Simulation summary

With HLE17, we obtain for rock-salt CaO (-1.2% biaxial strain in the (110) plane) a direction-averaged hole mass m$_h$ (harmonic mean) of 1.058 m0. Calculations on Ti4Ga2S in C2/m with r²SCAN yield a mean first-shell distance ⟨R⟩ for the Ti site of 2.349 Å.